Calculations on a Ru dopant on an Y site in YB₆ in Pm3̄m (1 out of 8) with DFT-r2SCAN (remark: doubtful: the cells may differ in a second way, such as a distortion that only some of them made, so their differences needn't come from the stated change) yield a mean dopant-site bond length (CN = 24) of 3.042 Å.